Computed values

KO8S2Sc in P-3m1; HSE06 hybrid DFT; theoretical minimum direct band gap 6.24 eV; crystallographic density Dx 2.45 g/cc; signed distance to the hull of all other phases (positive above) 10 meV per atom [experiment: KO8S2Sc (monoclinic, KFe(SO4)2 type, C2/m): density 2.49 g/cm³ (directly measured density)]
Ce3Pd4Si4 in Immm; r2SCAN meta-GGA; V/N 19.8 A^3/atom